## AlBaLiF6(11-20) slab (space group #149), slab thickness = 10.3 Å
r2SCAN results
surface energy γ: 0.6 J/m2

## Hf2WGa2 (space group P4/mbm), neutral Hf-on-Ga antisite, 30-atom cell, from the pure elements
PET-MAD-S 1.6 (machine-learned potential) results
formation enthalpy: 3.7 eV